Calculated properties

Within r2SCAN+rVV10, averaged at 300 K, Li2CdSnS4 [Pmn21] is found to have a ⟨mh*⟩ of 1.71 m0. Within r2SCAN, averaged at 300 K, normal spinel magnesium orthostannate is found to have a ⟨mh*⟩ of 2.37 m0. Within r2SCAN+rVV10, averaged at 300 K, KAcSiTe4 [P21] is found to have a ⟨mh*⟩ of 0.58 m0. double perovskite O6Sr2TeZn [I4/m, tetragonal] was studied in r2SCAN+rVV10, averaged at 300 K, where its ⟨mh*⟩ equals 2.16 m0. Within a calculation of effective masses (r2SCAN on HSE06's structure, without spin-orbit coupling), trigonal CdO6SbTa [P312, trigonal] is found to have a ⟨mh*⟩ of 2.54 m0, a conduction-band density of states effective mass of 0.43 m0, an electron effective mass in the lightest direction of 0.35 m0, a heaviest principal electron mass of 0.70 m0, a splitting between the lowest and next conduction bands at the conduction band minimum of 1.68 eV and a DOS effective mass md* for holes of 5.16 m0. Within r2SCAN, averaged at 300 K, rhombohedral K2O3Sn2 [R-3m, rhombohedral] is found to have a ⟨mh*⟩ of 0.25 m0. orthorhombic In2S2Te3 [Cmc2_1, orthorhombic] was studied in r2SCAN+rVV10, averaged at 300 K, where its ⟨mh*⟩ equals 0.44 m0. Ruddlesden–Popper Cl2Cs2I2Sn [I4/mmm, tetragonal] was studied in r2SCAN+rVV10, averaged at 300 K, where its ⟨mh*⟩ equals 0.28 m0. LiLuS2 [R-3m] was studied in a calculation of effective masses (r2SCAN on HSE06's structure, without spin-orbit coupling), where its ⟨mh*⟩ equals 0.92 m0, its conduction-band density of states effective mass equals 1.18 m0, its electron effective mass in the lightest direction equals 0.42 m0, its heaviest principal electron mass equals 0.57 m0, its splitting between the lowest and next conduction bands at the conduction band minimum equals 3.22 eV and its DOS effective mass md* for holes equals 2.46 m0. orthorhombic Be2Li2SiTe5 [Imm2, orthorhombic] was studied in r2SCAN, averaged at 300 K, where its ⟨mh*⟩ equals 0.57 m0. monoclinic HgPtSSe [Cm, monoclinic] was studied in a calculation of effective masses (r2SCAN on HSE06's structure, without spin-orbit coupling), where its ⟨mh*⟩ equals 0.72 m0, its conduction-band density of states effective mass equals 1.59 m0, its electron effective mass in the lightest direction equals 0.25 m0, its heaviest principal electron mass equals 2.31 m0, its splitting between the lowest and next conduction bands at the conduction band minimum equals 1.23 eV and its DOS effective mass md* for holes equals 2.95 m0. Within r2SCAN, averaged at 300 K, rhombohedral sodium antimonate (NaSbO3) [R-3c, rhombohedral] is found to have a ⟨mh*⟩ of 2.85 m0. Within r2SCAN, averaged at 300 K, tetragonal Ba2HfO4 [I4/mmm, tetragonal] is found to have a ⟨mh*⟩ of 1.81 m0. Within r2SCAN, averaged at 300 K, trigonal Li2N2Th [P-3, trigonal] is found to have a ⟨mh*⟩ of 1.04 m0. Within r2SCAN+rVV10, averaged at 300 K, rhombohedral IMg2Sb [R-3m, rhombohedral] is found to have a ⟨mh*⟩ of 0.52 m0. Within r2SCAN, averaged at 300 K, orthorhombic tin monoxide (SnO) [Pca2_1, orthorhombic] is found to have a ⟨mh*⟩ of 1.17 m0. orthorhombic Bi2GeO5 [Cmc2_1, orthorhombic] was studied in r2SCAN, averaged at 300 K, where its ⟨mh*⟩ equals 2.03 m0. Within a calculation of effective masses (r2SCAN on HSE06's structure, without spin-orbit coupling), monoclinic cadmium metagermanate (CdGeO3) [C2/c, monoclinic] is found to have a ⟨mh*⟩ of 2.95 m0, a conduction-band density of states effective mass of 0.29 m0, an electron effective mass in the lightest direction of 0.26 m0, a heaviest principal electron mass of 0.31 m0, a splitting between the lowest and next conduction bands at the conduction band minimum of 3.41 eV and a DOS effective mass md* for holes of 4.46 m0. Within a calculation of effective masses (r2SCAN on HSE06's structure, without spin-orbit coupling), orthorhombic AsLiSe2Zn3 [Imm2, orthorhombic] is found to have a ⟨mh*⟩ of 0.47 m0, a conduction-band density of states effective mass of 0.11 m0, an electron effective mass in the lightest direction of 0.11 m0, a heaviest principal electron mass of 0.13 m0, a splitting between the lowest and next conduction bands at the conduction band minimum of 2.04 eV and a DOS effective mass md* for holes of 1.08 m0. Within r2SCAN+rVV10, averaged at 300 K, NaSH [P21/m] is found to have a ⟨mh*⟩ of 1.33 m0. orthorhombic BaNb2O4 [Pbcm, orthorhombic] was studied in r2SCAN, averaged at 300 K, where its ⟨mh*⟩ equals 0.61 m0. Within r2SCAN, averaged at 300 K, Sr2BiSbO6 [P21/c] is found to have a ⟨mh*⟩ of 1.22 m0. tetragonal MgTe2Zn [I-42d, tetragonal] was studied in r2SCAN+rVV10, averaged at 300 K, where its ⟨mh*⟩ equals 0.70 m0. tetragonal Ag3BiO3 [I4_1, tetragonal] was studied in r2SCAN, averaged at 300 K, where its ⟨mh*⟩ equals 5.10 m0. KSbS2 [C2/c] was studied in r2SCAN, averaged at 300 K, where its ⟨mh*⟩ equals 1.125 m0. tetragonal As2Cd2Ra [I4/mmm, tetragonal] was studied in r2SCAN, averaged at 300 K, where its ⟨mh*⟩ equals 0.21 m0. Within r2SCAN+rVV10, averaged at 300 K, rhombohedral Ac2GeI2 [R-3m, rhombohedral] is found to have a ⟨mh*⟩ of 0.93 m0. Within r2SCAN+rVV10, averaged at 300 K, orthorhombic K2MnTe2 [Ibam, orthorhombic] is found to have a ⟨mh*⟩ of 4.52 m0. monoclinic Br2GeP2 [P2_1, monoclinic] was studied in r2SCAN+rVV10, averaged at 300 K, where its ⟨mh*⟩ equals 0.46 m0. Within r2SCAN+rVV10, averaged at 300 K, monoclinic molybdenum dibromide dioxide (MoO2Br2) [Cc, monoclinic] is found to have a ⟨mh*⟩ of 1.54 m0. Ag2PdI4 [Cmce] was studied in r2SCAN+rVV10, averaged at 300 K, where its ⟨mh*⟩ equals 0.53 m0. Within r2SCAN, averaged at 300 K, cubic tin monosulfide (SnS) [P2_13, cubic] is found to have a ⟨mh*⟩ of 0.89 m0. When SnS (orthorhombic, Pnma) is measured, the hole mass is 0.95 m_e (density-of-states).